DFT results

monoclinic HfO2 (P21/c), F on O's site next to interstitial H, on the O site with 3 Hf neighbours at a mean 2.08 Å, net spin 1 μB at charge -1 and 0 μB at charge -2, in a metastable form at charge -2 by HSE06 + one-dimensional multiphonon theory (remark: one charge is never the lowest (negative U); one charge would lose its carrier to a band; such values missed their lab check badly, and real capture can be far faster) => direct multiphonon capture cross-section at 300 K (electron capture at charge -1) 1.5e-19 cm², direct multiphonon capture cross-section at 150 K (electron capture at charge -1) 2.8e-22 cm², direct multiphonon capture cross-section at 450 K (electron capture at charge -1) 2e-18 cm², direct multiphonon capture coefficient at 300 K (electron capture at charge -1) 1.4e-12 cm³/s, activation energy of the capture cross-section near 300 K (electron capture at charge -1) 0.19 eV